Simulation summary

Ag solute at the (101̄2)[12̄10] symmetrical tilt grain boundary in hcp Ru, one solute atom per 0.69 nm²
functional: r2SCAN
remark: this method missed its lab check
solute binding energy at the most stable site relative to a substitutional site in bulk Ru, negative if bound: -0.64 eV